First-principles data

orthorhombic magnesium vanadium oxide (Mg3V2O8) in #64, +0.5% biaxial strain in the (001) plane by r²SCAN -> frequency of the lowest Γ-point optical mode (negative values denote imaginary frequencies) 144.4 cm-1, average high-frequency dielectric constant 3.551, n_∞ (orientational average) 1.884
Au2CdHfSe2Te2 in Fmm2 by PBEsol -> calculated VBM–CBM gap 0.34 eV